Computed values

LiCdInSe3 [Cm] / r2SCAN+rVV10 / energy above hull (E_hull) 9 meV per atom / energy of cohesion 3.20 eV atom⁻¹ / crystallographic density Dx 4.90 g/cm3
BeHf [Cmcm] / DFT-r2SCAN / width of the photon-energy range with hyperbolic dispersion 0.00 eV / absorptive part ε2 of the interband dielectric function averaged from 800 to 2500 nm 32
Al₅S₈ [F4̄3m] / DFT-r2SCAN / free-carrier plasma energy without interband screening 1.46 eV / absorptance averaged over the solar spectrum in the opaque limit 82 % / T_lum (film thickness 10 nm) 95 % / absorptive part ε2 of the interband dielectric function averaged from 800 to 2500 nm 5.2
Zn₃Zr₂Ca [P4/mmm] / DFT-r2SCAN / interband contribution to ε2 at 0.5 eV 37 / interband contribution to ε2 at 0.75 eV 42 / interband contribution to ε2 at 1 eV 24 / interband contribution to ε2 at 1.25 eV 25 / interband contribution to ε2 at 1.5 eV 28 / interband contribution to ε2 at 2 eV 19
Pt₂CaGe₂ [P4/nmm] / DFT-r2SCAN / heat of formation -0.8 eV atom⁻¹
UCuBi₂S₆ [R3] / r2SCAN+rVV10 / Nv at 300 K 4.8e+20 per cm³ / energy offset ΔE to the next same-spin valence band 0.01 eV / absolute energy difference between the majority- and minority-spin VBMs 0.03 eV
InAuCa [P6₃/mmc] / DFT-r2SCAN / interband contribution to ε2 at 0.5 eV 20 / interband contribution to ε2 at 0.75 eV 18 / interband contribution to ε2 at 1 eV 16 / interband contribution to ε2 at 1.25 eV 16 / interband contribution to ε2 at 1.5 eV 13 / interband contribution to ε2 at 2 eV 21
Y3Te4 [C2/m] / r2SCAN+rVV10 / interband contribution to ε2 at 0.5 eV 1.3 / interband contribution to ε2 at 0.75 eV 2.7 / interband contribution to ε2 at 1 eV 2.5 / interband contribution to ε2 at 1.25 eV 0.80 / interband contribution to ε2 at 1.5 eV 0.57 / interband contribution to ε2 at 2 eV 1.0